DFT results

According to r²SCAN, Hf4NbCN4 in R3m, no. 160 has a unit cell dimension a of 3.203 Å and a c-axis length of 39.12 Å.
According to HSE, RbWCl6 in R-3m, no. 166 (remark: doubtful: it includes the strain energy of another functional's geometry) has a formation energy per atom of -1.17 eV per atom.
At the GGA-PBEsol level, the (11-20) facet of Mn2Fe5Co in R3m, no. 160 (6.0 Å film) (remark: doubtful) shows a net spin moment of 1.34 μB per atom.
At the optB88-vdW level, the (1 0 0) facet of SrFeB in P4/nmm, no. 129 (3.7 Å film) (remark: doubtful: it includes the strain energy of another functional's geometry) shows a γ_surf of 1.50 J m-2.
At the r²SCAN level, ferrous niobate in C2/m, no. 12 shows a formation energy per atom of -2.54 eV per atom.
According to GGA-PBEsol, the (010) surface of SrAu2Sn2 in P21/m (9.2 Å film) has a density of electronic states g(E) within roughly 0.2 eV on either side of the Fermi level of 0.493 states/eV per atom.
According to r²SCAN, a Pt-on-Ni substitution (PtNi) in ZrFeNi4 in F-43m, no. 216 (1 in 16) has a density of electronic states g(E) within roughly 0.4 eV on either side of the Fermi level of 0.832 states/eV per atom, a DOS spin polarization near E_F of -53.71 % and a largest atomic spin magnetic moment of 3.211 Bohr magnetons.
According to N12, an Al-on-Zn substitution (AlZn) (next to 12 Ni, 1 Zn and 3 Zr) in ZrNi8Zn3 in P3m1, no. 156 (1 in 9) (remark: doubtful: it includes the strain energy of another functional's geometry) has a substitution energy E_sub of -0.65 eV.